Computed values

r²SCAN run on SnNb3B2 (space group P63/mmc) finished: Fermi-level density of states = 0.29 per eV per atom
r²SCAN run on Ga3CuY3 (space group C2/m) finished: heat of formation = -0.67 eV atom⁻¹
r2SCAN+U run on Fe3TiSn2P6O24 (space group R3) finished: nearest-neighbour P–O distance = 1.52 Å, nearest-neighbour Fe–O distance = 1.90 Å, nearest-neighbour Ti–O distance = 1.92 Å, nearest-neighbour Sn–O distance = 2.24 Å
r²SCAN run on K2TeClF5 (space group P21/c) finished: energy above the convex hull = 0.0 meV/atom, cohesive energy = 3.58 eV atom⁻¹, density ρ = 3.16 g/cm³, formation enthalpy with spin-orbit coupling = -2.495 eV atom⁻¹
r²SCAN run on Al3GaZr2 (space group R-3m) finished: real dielectric function ε1(633 nm) = 3.1, absorptive part ε2 of the complex permittivity for 633 nm light = 31
r²SCAN run on Ti4N (space group Cmmm) finished: real dielectric function ε1(633 nm) = 2.9, absorptive part ε2 of the complex permittivity for 633 nm light = 22
r²SCAN run on Co2Zr3Si4 (space group C2/m) finished: mean atomic volume = 15.3 Å3/atom
HSE run on PmCeO2Te (space group I4mm) (remark: 4f levels left out) finished: calculated bandgap = 2.40 eV